{"compound": "Ca3Cu2Zn2As4(10-11)", "space_group": "P-3m1, No. 164", "system": "top layer Ca (out of CaAs), then Cu, As (out of CaAs) and As", "method": "r2SCAN", "tensile surface stress averaged over directions [N/m]": -0.3}